Simulation summary

Ba2IrZnN in P4/mmm was studied in HISS+SOC, where its calculated band gap equals 0.0 eV.
Within r2SCAN, ordered ZrSe0.5S0.5 in Imma is found to have a N(E) within ~0.2 eV of EF of 0.703 states/eV per atom.
Within PET-OMat-S (machine-learned potential), LiAg2SbS4 in I-4 (+1% uniaxial strain along [110]) is found to have a V/N of 24 A^3/atom.
Within HSE06, Rh4Ni in I4/m (at 5 GPa) is found to have a lowest optical-branch frequency at the BZ center (negative for an imaginary mode) of 139.0 1/cm.
Within PBEsol, Nb2Ti2CN in Pm (on the lattice of Hf2Ti2CN) is found to have a ρ(300 K) of 46 uOhm cm.
Within HSE06, VCo in Cmmm is found to have a calculated band gap of 0.0 eV.
Ga2AlBP4 in R3m (-2.25% biaxial strain in the (11-20) plane, other dimensions held) was studied in r2SCAN (remark: doubtful), where its orientationally averaged electronic relative permittivity εr,∞ equals 8.990 and its direction-averaged n(0) equals 2.998.
Within r2SCAN, Nb6CN2 in P312 is found to have a N(E) within ~0.2 eV of EF of 0.315 states/eV per atom.